* silver tetrachloropalladate (Cmce, no. 64): r2SCAN meta-GGA (remark: elastically unstable) C44 9.5 GPa, C55 6.2 GPa, C66 -5.3 GPa
* TaTi2B4 (Immm, no. 71): r2SCAN meta-GGA CIE L* 76, a* coordinate in CIELAB color space 2, CIE 1976 b* coordinate 2, chroma in the CIE L*a*b* colour space 3
* SnIn4HgS8 (R3m, no. 160): r2SCAN meta-GGA Hg 5d partial density of states at the Fermi level per eV per Hg atom 0.010, In 5s partial density of states at the Fermi level per eV per In atom 0.058, In 5p partial density of states at the Fermi level per eV per In atom 0.027, Sn 5s partial density of states at the Fermi level per eV per Sn atom 0.91, Sn 5p partial density of states at the Fermi level per eV per Sn atom 0.031, S 3p partial density of states at the Fermi level per eV per S atom 0.23
* K2CuGa3Se6 (C2/c): r2SCAN+rVV10 Ga 4p orbital occupancy per atom 1.7, Se 4p orbital occupancy per atom 4.7, occupied Se 4p band center relative to the valence band maximum -2.69 eV